Calculated properties

transition-state theory on r2SCAN+rVV10 predicts that one adsorbed V atom on an Al(111) substrate (remark: this method missed its lab check on barriers; only a scale, as the barrier is under 3 kT) has a rate constant k_hop(25 °C) per path, easiest direction of 3.2e+11 s⁻¹, a rate constant k_hop(100 °C) per path, easiest direction of 4.8e+11 s⁻¹, a rate constant k_hop(250 °C) per path, easiest direction of 7.7e+11 s⁻¹ and a rate constant k_hop(400 °C) per path, easiest direction of 1e+12 s⁻¹.